{"formula": "tetragonal YLaMg", "sg": "No. 107", "xc": "HSE06", "density of states within about 0.4 eV of the Fermi level [states/eV per atom]": 0.989}
{"formula": "orthorhombic NiZrSi", "sg": "No. 62", "case": "in the unit cell of ZrPtSi", "xc": "r²SCAN", "density of states within about 0.4 eV of the Fermi level [states/eV per atom]": 0.470}
{"formula": "tetragonal BiAu₂Sr₂Sb", "sg": "No. 115", "xc": "r2SCAN+SOC", "density of states within about 0.4 eV of the Fermi level [states/eV per atom]": 0.129}
{"formula": "tetragonal Co₇Mn", "sg": "No. 123", "xc": "PBEsol", "density of states within about 0.4 eV of the Fermi level [states/eV per atom]": 1.459, "spin polarisation near the Fermi level [%]": -24.21, "shear modulus (Hill average) [GPa]": 114.8, "Young's modulus (Hill average) [GPa]": 290.2, "highest zone-centre vibration of the computed cell [cm⁻¹]": 278.4, "largest spin moment on one atom [μB]": 2.393}
{"formula": "orthorhombic MoCr₂Si", "sg": "No. 40", "xc": "r²SCAN", "density of states within about 0.4 eV of the Fermi level [states/eV per atom]": 0.630, "highest zone-centre vibration of the computed cell [cm⁻¹]": 406.4}
{"formula": "cubic CoFeTaSi", "sg": "No. 216", "xc": "rVV10", "density of states within about 0.4 eV of the Fermi level [states/eV per atom]": 0.351, "spin polarisation near the Fermi level [%]": 57.13, "largest spin moment on one atom [μB]": 1.069}
{"formula": "ScRhCoCd", "sg": "Imm2", "xc": "PBEsol", "density of states within about 0.4 eV of the Fermi level [states/eV per atom]": 1.099, "highest zone-centre vibration of the computed cell [cm⁻¹]": 227.1, "largest spin moment on one atom [μB]": 0.359}
{"formula": "monoclinic NbTiC", "sg": "No. 8", "xc": "r²SCAN", "density of states within about 0.4 eV of the Fermi level [states/eV per atom]": 0.647}
{"formula": "triclinic ordered CdNSe₁.₅S₁.₅", "sg": "No. 1", "xc": "HSE06+D3(BJ)", "density of states within about 0.4 eV of the Fermi level [states/eV per atom]": 0.133, "energy of mixing from CdNSe3 and CdNS3 in the R-3 structure [meV/atom]": -2.210}
{"formula": "orthorhombic ZnPt₂ScPr", "sg": "No. 22", "xc": "PBEsol+U", "density of states within about 0.4 eV of the Fermi level [states/eV per atom]": 0.661, "spin polarisation near the Fermi level [%]": 3.84, "largest spin moment on one atom [μB]": 2.003}
{"formula": "orthorhombic ZnTi", "sg": "No. 51", "case": "in the unit cell of TiAl", "xc": "HSE06", "density of states within about 0.4 eV of the Fermi level [states/eV per atom]": 0.605}
{"formula": "In3Ga3As4Bi2", "sg": "P3m1", "xc": "r²SCAN", "density of states within about 0.4 eV of the Fermi level [states/eV per atom]": 0.092}
{"formula": "triclinic AgSbAsF₁₂", "sg": "No. 1", "xc": "rVV10", "density of states within about 0.4 eV of the Fermi level [states/eV per atom]": 0.244, "shear modulus (Hill average) [GPa]": 8.39, "Young's modulus (Hill average) [GPa]": 22.03, "highest zone-centre vibration of the computed cell [cm⁻¹]": 682.9, "energy of mixing from AgSb2F12 and AgAs2F12 in the P-1 structure [meV/atom]": 1.002, "Poisson's ratio (Hill average)": 0.313}
{"formula": "cubic Al₃Co₄Si", "sg": "No. 229", "xc": "r2SCAN+rVV10", "density of states within about 0.4 eV of the Fermi level [states/eV per atom]": 0.377, "spin polarisation near the Fermi level [%]": 55.85, "largest spin moment on one atom [μB]": 0.539, "energy of mixing from CoSi and CoAl in the Pm-3m structure [meV/atom]": -45.32}
{"formula": "rock-salt YSb", "sg": "Fm-3m", "xc": "PBEsol", "density of states within about 0.4 eV of the Fermi level [states/eV per atom]": 0.152, "shear modulus (Hill average) [GPa]": 37.22, "Young's modulus (Hill average) [GPa]": 94.01, "elastic constant C11 [GPa]": 163.0, "elastic constant C12 [GPa]": 17.61, "elastic constant C44 [GPa]": 22.94}
{"formula": "monoclinic Hf₂ScLuGe₈", "sg": "No. 8", "xc": "HSE06", "density of states within about 0.4 eV of the Fermi level [states/eV per atom]": 0.243}